Task: estimate the rVV10 result for 1T-vanadium disulfide.
Answer: density of states N(E) averaged over approximately E_F ± 0.4 eV 0.622 states/eV per atom, spin polarization around the Fermi energy 12.36 % and maximum spin magnetic moment on a single atom 0.596 Bohr magnetons

Q: What does r2SCAN+rVV10 give for the v_Co^{0} defect in CrFeCo2 (P4/mmm) (simulation box of 32 atoms) (remark: doubtful: the run may have ended in a false, metastable or unconverged electronic or spin state)?
A: The density of states N(E) averaged over approximately E_F ± 0.4 eV is 0.882 states/eV per atom, the spin polarization around the Fermi energy is -8.82 %, the net μ_spin per cell is 42.29 Bohr magnetons and the maximum spin magnetic moment on a single atom is 2.932 Bohr magnetons.

Q: What does DFT-PBEsol give for the Pb_Mo defect in MoRu2Ni2 (I4mm) (substitution level 1/5)?
A: The density of states N(E) averaged over approximately E_F ± 0.4 eV is 1.266 states/eV per atom.

Q: What does DFT-PBEsol give for the v_Al^{0} defect (next to 6 Al and 5 Pt) in Pt4Cu2Al9 (P-1) (simulation box of 30 atoms)?
A: The density of states N(E) averaged over approximately E_F ± 0.4 eV is 0.251 states/eV per atom.

Q: What does r2SCAN+SOC give for the Cu_W^{0} defect (12-fold site) in W2RuCuAl4 (Pmm2) (simulation box of 32 atoms)?
A: The density of states N(E) averaged over approximately E_F ± 0.4 eV is 0.472 states/eV per atom.

Task: estimate the DFT-PBEsol result for a neutral O interstitial in Pt5Zn6 (Immm) (33-atom cell).
Answer: density of states N(E) averaged over approximately E_F ± 0.4 eV 0.257 states/eV per atom

Q: What does HISS+SOC give for O substituting for P in BaPd2P4 (I4/mmm) (1 in 16)?
A: The density of states N(E) averaged over approximately E_F ± 0.4 eV is 0.161 states/eV per atom.

Q: What does DFT-HSE06 give for a neutral Ta vacancy (15-fold site) in Ta4IrC2 (P21/m) (28-atom cell)?
A: The density of states N(E) averaged over approximately E_F ± 0.4 eV is 0.360 states/eV per atom.

Task: estimate the HISS+SOC result for Nb substituting for Ta in TaB (Cmcm) (12.5% Nb).
Answer: density of states N(E) averaged over approximately E_F ± 0.4 eV 0.160 states/eV per atom

Task: estimate the DFT-PBEsol result for Sr2Ag3GaAl4 (P-4m2).
Answer: density of states N(E) averaged over approximately E_F ± 0.4 eV 0.461 states/eV per atom, G_Hill 26.07 GPa, aggregate Young's modulus Y (VRH) 69.10 GPa, C11 105.2 GPa, C12 31.08 GPa and C13 57.66 GPa

Q: What does DFT (LDA) give for the Sn_Cu defect in infinite-layer CaCuO2 (8.33% Sn-doped)?
A: The density of states N(E) averaged over approximately E_F ± 0.4 eV is 0.142 states/eV per atom.

Task: estimate the optB88-vdW result for the Hf_Al^{0} defect in HfPd5Al (P4/mmm) (simulation box of 56 atoms).
Answer: density of states N(E) averaged over approximately E_F ± 0.4 eV 0.191 states/eV per atom